When the reaction Ir(EtCp)(chd)* → Ir(cyclo[C(CHCH3)CHCHCHCH])(chd)* + H* on Ir(211) precovered with 7.7 NH per nm² (1.82 nm² cell, chd: 1,3-cyclohexadiene) is calculated with RPBE//rev-vdW-DF2, the transition-state energy referenced to the vapor-phase reactant is 3.23 eV.